Calculated properties

orthorhombic V2Ti3ZrN6 [Pmm2, orthorhombic], (001) biaxial strain, ε = +1.6%; GGA-PBE; N(E) within ~0.4 eV of E_F 0.601 states/eV per atom
AlB5N3Sb3 [C2]; PBE+D3(BJ); average distance from the Sb site to its first coordination shell 2.200 angstrom
orthorhombic Pb4SSeTe2 [Pmm2, orthorhombic], +1.6% biaxial strain in (010), no Poisson relaxation; GGA-PBEsol (remark: doubtful: the gap is so narrow that the bands may be inverted); hole effective mass (harmonic mean over directions) 0.105 m_e
YInN2 [P4/nmm], +1.5% biaxial strain in the (001) plane, other dimensions held; GGA-PBE; wavenumber of the lowest-lying optical phonon at the Brillouin zone centre (negative if imaginary) 59.69 1/cm